At the DFT (PBEsol) level, monoclinic Rb$_{3}$NbSe$_{3}$Te (Cm) (Cm-type order, 53% pairs of dissimilar atoms) shows an energy per atom referenced to the R3m atomic arrangement of 0.000 meV atom⁻¹. At the r2SCAN meta-GGA level, tetragonal BaLaFeO$_{4}$ (I4mm) shows a volume of 14.7 A^3/atom. According to r2SCAN meta-GGA, monoclinic W$_{5}$Mo$_{7}$ (P2/m) (biaxially strained by +2% in the (001) plane) has a density of states within about 0.4 eV of the Fermi energy of 0.510 states/eV per atom, an E(ε) − E(0) of 18.85 meV atom⁻¹ and an average of the two in-plane principal stresses (tension taken as positive) of 9.631 GPa. At the HSE06+D3 level, trigonal In$_{7}$GaSe$_{5}$S$_{3}$ (P3m1) (at a pressure of 1.5 GPa) shows a calculated E$_{gap}$ of 1.21 eV. According to r2SCAN+D3(BJ), triclinic C$_{4}$H$_{12}$F$_{4}$O$_{2}$Se$_{2}$Sn$_{2}$ (P$\bar{1}$) (at a pressure of 8 GPa) (remark: doubtful: two programs disagree under rVV10) has a smallest first-neighbour distance of fluorine of 2.024 angstrom. At the DFT (PBEsol) level, cubic KIn$_{6}$ (Pm$\bar{3}$m) (remark: without LO-TO splitting) shows a highest Γ-point phonon frequency of 239 cm-1. According to r2SCAN meta-GGA, rhombohedral Sn$_{5}$S$_{2}$SeTe$_{2}$ (R$\bar{3}$m) (biaxially strained by -0.8% in the (0001) plane) has a calculated E$_{gap}$ of 0.00 eV. At the MS-PBEl level, hexagonal CrS (P6$_{3}$/mmc) (remark: not the ground state) shows a formation energy of -0.54 eV atom⁻¹. Measurements on CrS (α) find a formation enthalpy of -155.65 kJ/mol (298 K). According to r2SCAN meta-GGA, triclinic ZnGaAlSe$_{3}$Te (P1) has a volume of 25.9 A^3/atom. At the DFT (PBEsol) level, rhombohedral MgPb$_{3}$Se$_{2}$Te$_{2}$ (R3m) (-3% biaxial strain parallel to (10$\bar{1}$0), zero out-of-plane strain) shows a calculated minimum direct band gap of 0.352 eV. At the HSE06 hybrid DFT level, Co2ZrSi2 (I4/mmm) shows a density of states within about 0.2 eV of the Fermi energy of 0.286 states/eV per atom. At the DFT-LDA level, Sr2BaAsPO8 (R3m) (remark: doubtful: it includes the strain energy of another functional's geometry) shows a formation energy of -2.89 eV atom⁻¹. At the HSE06 hybrid DFT level, vacancy-ordered double perovskite Rb$_{2}$SeBr$_{6}$ (Fm$\bar{3}$m) (uniaxial [111] strain of -2.4%) (remark: doubtful) shows a CBM effective mass of 0.41 m_0. According to HSE03, tetragonal W$_{3}$Ir$_{2}$Ni (P4/mmm) has a volume of 14.2 A^3/atom. According to r2SCAN meta-GGA, monoclinic ZrTaCoNi$_{3}$ (Cm) (Cm-type order, 33% pairs of dissimilar atoms) has a calculated E$_{gap}$ of 0.00 eV. According to DFT-LDA, tetragonal CrAu$_{2}$ (I4/mmm) (uniaxial [001] strain of -1.2%) has a uniaxial stress (tension positive) of -2.181 GPa.